Computed values

| crystal | space group | system | theory | remark | result |
|---|---|---|---|---|---|
| tetragonal perovskite KNbO3 | - | - | B3PW91 | - | calculated energy band gap 3.15 eV |
| ordered WS0.5Se1.5 | P-3m1, no. 164 | ordered, space group P-3m1, 5% unlike pairs | SevenNet-l3i5+D3(BJ) (machine-learned potential) | - | formation energy per atom -0.66 eV atom⁻¹ |
| HfSe2 | - | sheet | r²SCAN | - | hole effective mass (harmonic mean over directions) 0.199 m₀ |
| In1 Sb3 Te6 | - | atomically thin sheet | HSE | - | calculated energy band gap 0.68 eV |
| K6TaNbS16 | C2 | - | MACE-MPA-0 (machine-learned potential) | without LO-TO splitting | highest optical phonon frequency at Γ 492 cm^-1 |
| As2 B2 In1 P1 | P3m1, no. 156 | with the lattice vectors of GaB2PAs2 | r²SCAN | doubtful: the gap is so narrow that the bands may be crossed or inverted | calculated energy band gap 0.06 eV |
| Al1 In2 P2 Sb1 | Imm2, no. 44 | - | SCAN | - | hole effective mass (harmonic mean over directions) 0.147 m₀ |
| As1 C1 Mg2 Y1 | P4mm, no. 99 | - | SCAN | - | calculated energy band gap 0.00 eV |